DFT results

crystal  space group  system  functional  remark  result
trigonal HgCd₇S₆Se₂  #156  -  SevenNet-0 (machine-learned potential)  -  cell volume per atom 27 A^3/atom
C10H6F6N2O2  P-1  -  HSE06+D3(BJ)  doubtful: it includes the strain energy of another functional's geometry  formation energy from the elements -0.7 eV/atom
CoIrSi4  P4/mmm  -  LAK  -  formation energy from the elements -0.3 eV/atom
monoclinic Al₂Ga₃N₂Sb₃  #8  -  HSE06  doubtful: it includes the strain energy of another functional's geometry  formation energy from the elements -0.2 eV/atom
K2InBr4Cl  I4mm  -  PET-OMat-S (machine-learned potential)  -  cell volume per atom 38 A^3/atom
orthorhombic Sn₈AuAg  #21  -  BEEF-vdW  -  cell volume per atom 27 A^3/atom
monoclinic Hg₃CdZnS₂Te₃  #6  (001) biaxial strain, ε = -0.5%  r2SCAN  -  strain energy Es 0.421 meV per atom; ⟨σ∥⟩ (tension positive) -0.406 GPa
trigonal IrAgS₂  #164  -  r2SCAN  -  cell volume per atom 18 A^3/atom